Calculated properties

Compound & Case & Theory & Remark & Result \\
\hline
amorphous Ga-Zn-O with Ga:Zn = 1:5 & O atom (bonded to 1 Ga and 3 Zn; 2.84 Å from the defect) at an O vacancy (charge 0; the missing O was bonded to 1 Ga and 3 Zn; nearest metals Zn at 1.3 Å, Zn at 1.6 Å, Zn at 1.8 Å, Ga at 2.3 Å and Zn at 3.3 Å) & r²SCAN & such values missed their lab check; a learned potential made the glass; the sign means little, as η is near 1 & NQCC C_Q for ¹⁷O -3.36 MHz; asymmetry η$_{Q}$ of the quadrupole coupling tensor 0.92 \\
a-In–Ga–Zn–O with cation ratio In:Ga:Zn = 3:1:1 & O atom (bonded to 1 In and 2 Ga; 1.65 Å from the defect) at an O vacancy holding two H (charge +2; as one H on metal and a hydroxyl; the missing O was bonded to 3 In and 1 Ga; nearest metals Ga at 1.7 Å, In at 2.3 Å, In at 2.6 Å, In at 2.9 Å and In at 3.3 Å) & LAK on r²SCAN geometries & such values missed their lab check; a learned potential made the glass & NQCC C_Q for ¹⁷O 3.48 MHz \\
InGaZnO$_{4}$ (amorphous, low density, 5.53 g/cm³) & O atom (bonded to 1 In, 1 Ga and 1 Zn; to 1 In, 2 Ga and 1 Zn without the defect; 2.77 Å from the defect) at an O vacancy (charge 0; the missing O was bonded to 1 In, 1 Ga and 1 Zn; nearest metals Ga at 1.6 Å, In at 1.8 Å, Zn at 1.9 Å, Zn at 3.1 Å and Zn at 3.1 Å) & LAK on r²SCAN geometries & such values missed their lab check; a learned potential made the glass; includes a lasting rearrangement of the glass & NQCC C_Q for ¹⁷O 4.24 MHz \\
a-In–Ga–Zn–O with cation ratio In:Ga:Zn = 1:2:1 & O atom (bonded to 2 In and 1 Ga; 2.71 Å from the defect) at an O vacancy holding one H (charge -1; as H on metal; the missing O was bonded to 1 In, 1 Ga and 1 Zn; nearest metals In at 2.0 Å, Zn at 2.1 Å, Ga at 2.6 Å, Ga at 3.2 Å and Zn at 3.5 Å) & LAK on r²SCAN geometries & such values missed their lab check; a learned potential made the glass; metals trap two of the electrons, and in HSE06 such forms are almost never as stable as charge +1; includes a lasting rearrangement of the glass & NQCC C_Q for ¹⁷O 4.77 MHz \\
a-In–Ga–Zn–O with cation ratio In:Ga:Zn = 5:1:6 & O atom (bonded to 2 In and 2 Zn; 3.24 Å from the defect) at an O vacancy holding one H (charge +1; as H on metal; the missing O was bonded to 2 In and 2 Zn; nearest metals Zn at 1.9 Å, In at 2.0 Å, In at 2.2 Å, Zn at 2.4 Å and Zn at 3.0 Å) & r²SCAN & such values missed their lab check; a learned potential made the glass & NQCC C_Q for ¹⁷O 3.00 MHz; asymmetry η$_{Q}$ of the quadrupole coupling tensor 0.28 \\
a-In–Ga–Zn–O with cation ratio In:Ga:Zn = 1:3:2 & O atom (bonded to 2 In, 1 Ga and 1 Zn at 1.87 to 2.24 Å), quenched sample no. 2, free of defects & r²SCAN with semicore states & such values missed their lab check; a learned potential made the glass & NQCC C_Q for ¹⁷O -2.57 MHz \\
a-In–Ga–Zn–O with cation ratio In:Ga:Zn = 2:2:1 & O atom (bonded to 2 In and 2 Ga at 1.89 to 2.57 Å), quenched sample no. 2, free of defects & LAK on r²SCAN geometries & such values missed their lab check; a learned potential made the glass & NQCC C_Q for ¹⁷O -2.86 MHz \\
a-In–Ga–Zn–O with cation ratio In:Ga:Zn = 1:1:2 & O atom (bonded to 1 In, 1 Ga and 2 Zn; 3.11 Å from the defect) at interstitial H (charge -1; as a hydroxyl; nearest metals Zn at 2.3 Å, Zn at 2.3 Å, Ga at 2.5 Å, Ga at 2.8 Å and In at 3.0 Å) & LAK on r²SCAN geometries & such values missed their lab check; a learned potential made the glass; metals trap two of the electrons, and in HSE06 such forms are almost never as stable as charge +1 & NQCC C_Q for ¹⁷O 4.05 MHz \\
amorphous In-Ga-O with In:Ga = 1:1 & O atom (bonded to 1 In and 2 Ga; 2.92 Å from the defect) at interstitial H (charge -1; as a hydroxyl; nearest metals Ga at 2.4 Å, In at 2.6 Å, Ga at 2.9 Å, Ga at 3.0 Å and Ga at 3.1 Å) & LAK on r²SCAN geometries & such values missed their lab check; a learned potential made the glass; metals trap two of the electrons, and in HSE06 such forms are almost never as stable as charge +1; includes a lasting rearrangement of the glass & NQCC C_Q for ¹⁷O 5.34 MHz \\
amorphous In-Ga-Zn oxide (In:Ga:Zn = 2:1:1) & O atom (bonded to 2 In and 1 Zn at 1.94 to 2.11 Å), defect-free, quenched sample 4 & LAK on r²SCAN geometries & such values missed their lab check; a learned potential made the glass & NQCC C_Q for ¹⁷O -5.01 MHz \\
a-In–Ga–Zn–O with cation ratio In:Ga:Zn = 2:1:2 & O atom (bonded to 1 In, 2 Ga and 1 Zn; 2.86 Å from the defect) at an O vacancy (charge 0; the missing O was bonded to 2 Ga and 1 Zn; nearest metals Ga at 1.4 Å, Ga at 1.7 Å, Zn at 2.0 Å, Zn at 3.0 Å and In at 3.2 Å) & HSE06 on r²SCAN geometries & such values missed their lab check; a learned potential made the glass & NQCC C_Q for ¹⁷O 4.08 MHz \\
amorphous Ga-Zn-O with Ga:Zn = 2:1 & O atom (bonded to 2 Ga and 1 Zn; 2.60 Å from the defect) at an O vacancy holding one H (charge -1; as H on metal; the missing O was bonded to 3 Ga; nearest metals Ga at 1.9 Å, Ga at 1.9 Å, Ga at 2.3 Å, Zn at 3.2 Å and Ga at 3.3 Å) & HSE06 on r²SCAN geometries & such values missed their lab check; a learned potential made the glass; metals trap two of the electrons, and in HSE06 such forms are almost never as stable as charge +1 & NQCC C_Q for ¹⁷O 5.35 MHz \\
amorphous In-Ga-Zn oxide (In:Ga:Zn = 5:1:3) & O atom (bonded to 3 In and 1 Zn; 2.60 Å from the defect) at an O vacancy holding one H (charge +1; as H on metal; the missing O was bonded to 3 In and 1 Zn; nearest metals Zn at 1.6 Å, In at 2.1 Å, In at 2.6 Å, Zn at 3.0 Å and In at 3.0 Å) & HSE06 on r²SCAN geometries & such values missed their lab check; a learned potential made the glass & NQCC C_Q for ¹⁷O 2.35 MHz \\
amorphous In-Zn-O with In:Zn = 1:1 & O atom (bonded to 1 In and 3 Zn at 1.95 to 2.08 Å), quenched sample no. 2, free of defects & HSE06 on r²SCAN geometries & such values missed their lab check; a learned potential made the glass & NQCC C_Q for ¹⁷O -3.41 MHz \\
amorphous In-Zn-O with In:Zn = 2:1 & O atom (bonded to 3 In and 1 Zn at 2.10 to 2.36 Å), quenched sample no. 2, free of defects & r²SCAN with semicore states & such values missed their lab check; a learned potential made the glass & NQCC C_Q for ¹⁷O 2.30 MHz \\
amorphous Ga2O3 & O atom (bonded to 3 Ga; 3.01 Å from the defect) at interstitial H (charge -1; as H on metal; nearest metals Ga at 1.6 Å, Ga at 2.4 Å, Ga at 2.6 Å, Ga at 2.9 Å and Ga at 2.9 Å) & LAK on r²SCAN geometries & such values missed their lab check; a learned potential made the glass; the structure isn't a minimum in HSE06; usually not the lowest form at this charge & NQCC C_Q for ¹⁷O 5.42 MHz \\
amorphous In-Zn-O with In:Zn = 1:5 & O atom (bonded to 4 Zn at 1.87 to 2.11 Å), quenched sample no. 1, free of defects & HSE06 on r²SCAN geometries & such values missed their lab check; a learned potential made the glass & NQCC C_Q for ¹⁷O -2.54 MHz \\
a-In–Ga–Zn–O with cation ratio In:Ga:Zn = 3:2:1 & O atom (bonded to 1 In, 1 Ga and 1 Zn; to 2 In, 1 Ga and 1 Zn without the defect; 2.85 Å from the defect) at an O vacancy (charge 0; the missing O was bonded to 3 In and 1 Ga; nearest metals In at 1.4 Å, Ga at 2.1 Å, In at 2.3 Å, In at 2.6 Å and Zn at 3.3 Å) & HSE06 on r²SCAN geometries & such values missed their lab check; a learned potential made the glass; it may ionize in a larger cell; the sign means little, as η is near 1 & NQCC C_Q for ¹⁷O 4.51 MHz \\
amorphous In-Zn-O with In:Zn = 1:3 & O atom (bonded to 1 In and 3 Zn at 1.94 to 2.19 Å), quenched sample no. 3, free of defects & r²SCAN with semicore states & such values missed their lab check; a learned potential made the glass; the sign means little, as η is near 1 & NQCC C_Q for ¹⁷O 1.05 MHz \\
a-In–Ga–Zn–O with cation ratio In:Ga:Zn = 1:3:6 & O atom (bonded to 3 Ga; 2.87 Å from the defect) at an O vacancy holding one H (charge -1; as H on metal; the missing O was bonded to 2 Ga and 2 Zn; nearest metals Ga at 1.8 Å, Ga at 2.2 Å, Zn at 2.4 Å, Zn at 2.6 Å and Zn at 2.9 Å) & HSE06 on r²SCAN geometries & such values missed their lab check; a learned potential made the glass; metals trap two of the electrons, and in HSE06 such forms are almost never as stable as charge +1 & NQCC C_Q for ¹⁷O 6.21 MHz \\
amorphous-phase In$_{2}$O$_{3}$ & O atom (bonded to 4 In; 2.33 Å from the defect) at an O vacancy holding two H (charge +2; as one H on metal and a hydroxyl; the missing O was bonded to 4 In; nearest metals In at 2.0 Å, In at 2.3 Å, In at 2.4 Å, In at 3.0 Å and In at 3.7 Å) & HSE06 on r²SCAN geometries & such values missed their lab check; a learned potential made the glass & NQCC C_Q for ¹⁷O 4.99 MHz \\
amorphous In-Ga-Zn oxide (In:Ga:Zn = 3:1:2) & O atom (bonded to 3 In and 1 Zn; 3.20 Å from the defect) at an O vacancy (charge +2; the missing O was bonded to 1 In and 2 Zn; nearest metals Zn at 2.2 Å, In at 2.6 Å, Zn at 2.9 Å, Zn at 3.2 Å and In at 3.2 Å) & r²SCAN & such values missed their lab check; a learned potential made the glass & NQCC C_Q for ¹⁷O 2.92 MHz; asymmetry η$_{Q}$ of the quadrupole coupling tensor 0.50 \\
a-In–Ga–Zn–O with cation ratio In:Ga:Zn = 1:1:4 & O atom (bonded to 3 In and 1 Zn; 2.92 Å from the defect) at an O vacancy (charge 0; the missing O was bonded to 4 Zn; nearest metals Zn at 1.5 Å, Zn at 1.8 Å, Zn at 1.9 Å, Zn at 3.2 Å and Zn at 3.3 Å) & r²SCAN & such values missed their lab check; a learned potential made the glass & NQCC C_Q for ¹⁷O 3.18 MHz; asymmetry η$_{Q}$ of the quadrupole coupling tensor 0.55 \\
amorphous In-Ga-O with In:Ga = 1:5 & O atom (bonded to 3 Ga; 3.99 Å from the defect) at an O vacancy holding one H (charge +1; as H on metal; the missing O was bonded to 3 Ga; nearest metals Ga at 1.8 Å, Ga at 1.8 Å, Ga at 2.2 Å, Ga at 3.5 Å and Ga at 3.9 Å) & r²SCAN & such values missed their lab check; a learned potential made the glass & NQCC C_Q for ¹⁷O 5.03 MHz; asymmetry η$_{Q}$ of the quadrupole coupling tensor 0.24 \\